We ran r2SCAN+rVV10 on titanium disilicide (010) (Cmcm) on an yttrium monoselenide (100) (Fm-3m) substrate and found that its work of separation is 2.05 J/m², its shortest distance across is 2.78 Å and its contact potential is 2.61 eV. When C2/c ZnSiO3(110) on I-42d CuInS2(101) is calculated with r2SCAN+rVV10, the work of separation is 0.92 J/m², the shortest distance across is 2.12 Å and the interface dipole is 0.46 eV. When Fd-3m LaNi2(110) on P63/mcm Ti5Si3(10-10) is calculated with r2SCAN+rVV10, the work of separation is 3.87 J/m², the shortest distance across is 2.21 Å and the contact potential is -1.20 eV. We ran r2SCAN+rVV10 on AlGaAs2(100) (P-4m2) [zincblende (110)] on a hafnium oxide (110) (Fm-3m) substrate and found that its work of separation is 1.25 J/m², its shortest distance across is 1.71 Å and its interface dipole is 2.54 eV.